Computed values

[r²SCAN] amorphous In-Ga mixed oxide with a molar In-to-Ga ratio of 1:5, Ga atom (bonded to 4 O; 3.85 Å from the defect) at an O vacancy holding one H (charge +1; as H on metal; the missing O was bonded to 3 Ga; nearest metals Ga at 1.8 Å, Ga at 1.8 Å, Ga at 2.2 Å, Ga at 3.5 Å and Ga at 3.9 Å) (remark: such values missed their lab check; a learned potential made the glass): C_Q(⁷¹Ga) = -10.3 MHz, EFG asymmetry parameter η = 0.60
[HSE06 on r2SCAN geometries] amorphous Ga-Zn mixed oxide with a molar Ga-to-Zn ratio of 5:1, O atom (bonded to 3 Ga at 1.78 to 2.11 Å), sample 1, generated by quenching, no defect introduced (remark: such values missed their lab check; a learned potential made the glass): ¹⁷O NMR quadrupolar coupling parameter C_Q = 5.40 MHz
[ωB97M-V//ωB97X-D3(BJ)] gaseous InMe2Cl, name: chlorodimethylindium: In 5p contribution to the orbital occupied by the extra electron at the optimized anion geometry = 41 %, In 5s contribution to the orbital occupied by the extra electron at the optimized anion geometry = 25 %, C 2p contribution to the orbital occupied by the extra electron at the optimized anion geometry = 12 %, Cl 3p contribution to the orbital occupied by the extra electron at the optimized anion geometry = 5 %, H 1s contribution to the orbital occupied by the extra electron at the optimized anion geometry = 4 %, residual weight of the relaxed anion's extra-electron orbital after projecting out the occupied free-atom shells = 9 %
[PBEsol ΔSCF on r2SCAN+rVV10 geometries] bare (110) face of GaAs, surface Ga atom (bonded to 3 As, and to O of the adsorbate; 0.5 Å below the adsorbate-free surface's top heavy atom; one of 2 alike) beside reacted O3 (split into O2 (on As and Ga) and O (on Ga)), areal coverage of 0.74 per square nanometer (remark: its lab check passed, but had no case like this; its calibration, in a metal, may not carry over; other products may be lower): E_B(Ga 2p3/2) (adsorbate-free surface E_vac = 0, calibrated to one experimental line) = 1121.82 eV
[r2SCAN+rVV10] hydroxylated m-ZrO2(-111) slab with 4.5 bridge-bonded OH per nm² of surface, surface Zr atom (bonded to 7 O; 1.5 Å below the adsorbate-free surface's top heavy atom) beside reacted benzotriazole (split into C6H4N3 (on Zr) and H (on O)), areal coverage of 0.75 per square nanometer (remark: other products may be lower): shortest Zr-O bond distance = 2.06 angstrom, maximum bond distance r_max(Zr–O) = 2.32 angstrom
[TASK on r2SCAN geometries] GaN (P63mc) with Zn on 2.08% of the Ga sites (9.2×10²⁰ cm⁻³), periodic array of neutral dopants, at the undoped r2SCAN lattice, no spin-orbit coupling (remark: not checked against measurements): band velocity at the Fermi surface normalized to the undoped band's (corrected for the dopant array's band folding) = 0.89, spectral weight of the unfolded band at the Fermi surface = 74 %, Zn-projected weight of the band at E_F = 6.4 %, site-projected band weight at the Fermi surface (replaced atom, before doping) = 0.5 %
[DD-r2SCAN] monoclinic HfO2 (space group #14), C_i defect, net spin moment: 1 μB for charge +1, 0 μB for charge 0 (remark: the host also self-traps holes; such values missed their lab check): vertical emission energy for radiative hole capture at charge state 0 = 2.63 eV, vertical photoionisation energy for hole release from charge state +1 = 5.80 eV
[r2SCAN+rVV10] NH2/NH-terminated β-Si3N4(0001) (6.0 NH2 nm⁻², 6.0 NH nm⁻²), band of the N-H stretch of hydrogen-bonded NH2 bonded to two Si (the higher in wavenumber of 2 such; one mode per cell) at the reacting site before the step N-MoF5* + N2H4 → N-MoF4(NHNH2)* + HF (earlier: MoF6 binds at N-H and loses F as HF; one surface proton had also moved), slab model with a cell area of 1.5 nm² (remark: not checked against measurements): infrared band strength per cell for out-of-plane polarisation = 150 km/mol
[r2SCAN molecular dynamics] H-capped Si(111) (one H per first-layer Si) functionalized with 7.8 Cl per nm² by displacement of H, recoil ejection of Cl from the surface, 4.972 eV primary knock-on atom Cl in the topmost position, 1 Cl–Si bond to the slab, directed along the normal toward vacuum, 1.15 nm² cell, 0 K, one simulation: outward z-displacement of Cl at time 10.26 fs = 0.51 angstrom, outward z-displacement of Cl at time 23.04 fs = 1.04 angstrom, outward z-displacement of Cl at time 39.4 fs = 1.57 angstrom, outward z-displacement of Cl at time 57.49 fs = 2.00 angstrom, outward z-displacement of Cl at time 85.31 fs = 2.52 angstrom
[LAK on r2SCAN geometries] amorphous oxide with a metal composition of In:Ga:Zn = 2:3:1, Zn atom (bonded to 4 O; 3.52 Å from the defect) at an O vacancy holding one H (charge -1; as H on metal; the missing O was bonded to 1 In and 2 Ga; nearest metals Ga at 2.0 Å, In at 2.1 Å, Ga at 2.2 Å, Ga at 2.6 Å and Ga at 3.4 Å) (remark: such values missed their lab check; a learned potential made the glass; it may ionize in a larger cell; metals trap two of the electrons, and in HSE06 such forms are almost never as stable as charge +1): nuclear quadrupole coupling constant C_Q of ⁶⁷Zn = -33.2 MHz
[ωB97M(2) with measured sublimation enthalpies and rev-vdW-DF2's formation energy of the solid] reaction Ni(tmeda)Cl2(g) + Si3H8(g) → NiSi2(s) + tmeda(g) + SiCl2(g) + 4 H2(g), tmeda: tetramethylethylenediamine (remark: the same calculation in ωB97M-V missed its lab check): reaction enthalpy at 298 K = -0.34 eV
[a collision-limit estimate on ωB97M(2)//PBE0-D3(BJ)] the gas-phase reaction Pd(nacnac)2 → Pd(nacnac) + nacnac, nacnac: N,N'-dimethyl-2,4-pentanediiminato (remark: not checked against measurements): upper-limit estimate of log10(k_∞ / s⁻¹) at T = 200 °C = -13.4, upper-limit estimate of log10(k_∞ / s⁻¹) at T = 300 °C = -7.0, upper-limit estimate of log10(k_∞ / s⁻¹) at T = 400 °C = -2.5
[HSE06 + Boltzmann transport with a constant mean free path] Zr3NiO (space group #63), r²SCAN geometry, a < c < b setting (remark: not checked against measurements): orbital MR (B ⊥ I, Bλ = 100 T nm, three-axis average) = 1.1 %, orbital MR (B ⊥ I, Bλ = 1000 T nm, three-axis average) = 30 %, longitudinal orbital MR (three-axis average, field × mean free path = 100 T nm) = 0.46 %, longitudinal orbital MR (three-axis average, field × mean free path = 1000 T nm) = 6.6 %
[r2SCAN+rVV10//rev-vdW-DF2] Cu(111) with adsorbed CH3CH(CH3)NC(CH3)O (remark: the same calculation in rev-vdW-DF2 missed its lab check): energy of formation from CH4(g), H2O(g), NH3(g) and H2(g) = 3.97 eV
[PW6B95-D3(BJ)//ωB97X-D3(BJ)] gaseous NiH(tmeda)Cl, tmeda: tetramethylethylenediamine (remark: a ground state's spin is unsure): E(singlet) − E(triplet) = 1.2 kJ/mol
[DD-r2SCAN + one-dimensional multiphonon theory with HSE06 coupling] wurtzite ZnO (space group P63mc), vacancy of Zn, net spin 2 μB at charge 0 and 1 μB at charge -1 (remark: the carrier changes its orbital on the way; from an extrapolated curve; such values missed their lab check badly, and real capture can be far faster): direct multiphonon electron capture cross-section at 300 K, charge state 0 = 2.3e-20 cm²
[HSE06-D3(BJ)//r2SCAN+rVV10] amorphous Al2O3 film surface carrying 7.2 fluorine atoms per nm², reaction Al* + 3 F* + SiI4(g) → Al vacancy + AlF2I(g) + SiFI3(g) at a top Al atom (originally bonded to 2 O and 2 F), in-plane supercell area: 1.11 nm2 (remark: r2SCAN+rVV10 missed its lab check on which materials etch; one patch of a glass that a learned potential made; the surface is metastable, as it has a lower form): total reaction energy per atom removed = 3.05 eV
[CCSD(T)//ωB97X-D3(BJ)] gas-phase ion-pair process e⁻ + GaCl(OH) → GaCl⁺ + OH⁻ + e⁻ (remark: not checked against measurements): thermochemical threshold E_th(0 K) = 10.22 eV
[r²SCAN] polar orthorhombic (Pca21) HfO2 with Si on 6.25% of the cation sites, (111) film at -1% biaxial strain, one quasi-random Hf30Si2O64 cell, single domain, axis 1 the long one and 3 along the polarization as counted from fluorite (remark: not checked against measurements; the polar phase is strongly distorted): elastic stiffness C11 = 295 GPa, elastic stiffness C22 = 412 GPa, elastic stiffness C33 = 406 GPa, elastic stiffness C23 = 151 GPa, elastic stiffness C13 = 98 GPa, elastic stiffness C12 = 133 GPa
[ωB97M-V//ωB97X-D3(BJ)] gaseous SnH3I, name: trihydridoiodotin: energy of the optimised cation relative to the vertically ionised molecule = -0.32 eV
[LAK on r2SCAN geometries] amorphous oxide with a metal composition of In:Ga:Zn = 2:1:2, O atom (bonded to 2 In and 1 Zn; 2.98 Å from the defect) at interstitial H (charge -1; as a hydroxyl; nearest metals Zn at 2.3 Å, Ga at 2.5 Å, Ga at 2.5 Å, Zn at 2.6 Å and Zn at 2.8 Å) (remark: such values missed their lab check; a learned potential made the glass; metals trap two of the electrons, and in HSE06 such forms are almost never as stable as charge +1): ¹⁷O NMR quadrupolar coupling parameter C_Q = 3.68 MHz
[LAK on r2SCAN geometries] a-InGaZnO4 (cooling rate 270 K/ps), H atom (neighbours Zn at 1.66 Å (which has 3 O), Ga at 1.72 Å (4 O); nearest O at 2.44 and 2.50 Å) at an O vacancy holding one H (charge -1; as H on metal; the missing O was bonded to 1 In, 1 Ga and 1 Zn; nearest metals Zn at 1.5 Å, Ga at 2.0 Å, In at 2.8 Å, In at 3.2 Å and Ga at 3.3 Å) (remark: such values missed their lab check, which had only other elements; a learned potential made the glass; it may ionize in a larger cell; metals trap two of the electrons, and in HSE06 such forms are almost never as stable as charge +1): quadrupolar coupling C_Q(²H) = 0.088 MHz, EFG asymmetry parameter η = 0.12
[r2SCAN+rVV10] bare tungsten(110), reaction Hf(NMe2)4 → C8H23HfN4* + H* (by C-H scission; Hf(NMe2)4 = tetrakis(dimethylamido)hafnium) at a full inhibitor layer of butyl(dimethylamino)dimethylsilane (bound by SiMe2(nBu)(NMe2) → SiC8H20N* + ½ H2; 2.0 per nm²), less one molecule per cell,, 1.48 nm² periodic slab model: atoms-in-molecules (AIM) charge of the reacting W atom at the transition state = 0.24 e, atoms-in-molecules (AIM) charge of the reacting C atom at the transition state = 0.27 e, atoms-in-molecules (AIM) charge of the reacting H atom at the transition state = -0.20 e
[B2GP-PLYP-D3(BJ)//ωB97X-D3(BJ)] the gas-phase ion-pair formation e⁻ + SnFI3 → SnFI2⁺ + I⁻ + e⁻ (remark: not checked against measurements): thermochemical threshold E_th(0 K) = 7.58 eV